Simulation summary

## Ba1 H4 K1 Li1 (Cmcm, orthorhombic)
HSE06 results
calculated least direct gap: 4.37 eV
calculated band gap with spin-orbit coupling: 3.92 eV

## MoO3 (P-1)
r2SCAN shifted to the HSE06 gap results
refractive index at long wavelengths: 2.37
electronic permittivity: 5.62
refractive index at 589 nm: 2.50
birefringence at long wavelengths: 0.155
birefringence at 589 nm: 0.208
Abbe number: 14
observed: MoO3 (Pnma): refractive index 2.3, electronic permittivity 5.7

## C4H6N2O7SSr (P-1, triclinic)
r2SCAN+rVV10 shifted to the HSE06 gap results
refractive index at 589 nm (at 25° from a): 1.58
refractive index at 589 nm (at 43° from b): 1.75
refractive index at 589 nm (at 48° from b): 1.87

## Y3Pd12Ga (P4/mmm)
r2SCAN results
unscreened plasma energy of free electrons: 3.60 eV
least unscreened plasma energy over polarisations: 3.08 eV
lowest plasmon: 9.55 eV
sunlight absorbed by an opaque piece: 47 %
daylight through a 10 nm film: 19 %
width of hyperbolic range: 0.00 eV

## MgTiPt2 (P4/mmm)
r2SCAN results
colour CIELAB (L*): 81
colour CIELAB (a*): 1
colour CIELAB (b*): 8
colour CIELAB (C*): 8

## Fe6 Hf5 Ta1 (Cmmm, orthorhombic)
r2SCAN results
sizes of spin moments (with spin-orbit coupling, Fe): 1.18 μB

## Cr1 Ir5 (P-62m, hexagonal)
r2SCAN results
electrons per atom (filled shells, Cr 3d): 5.0
band centre from the Fermi level (filled shells, Cr 3d): -2.47 eV
electrons per atom (filled shells, Ir 5d): 7.8
band centre from the Fermi level (filled shells, Ir 5d): -4.07 eV

## Cl8 Cr1 Na6 (I4/mmm, tetragonal)
r2SCAN+U results
mean spins with what they induce (Cr): 4 μB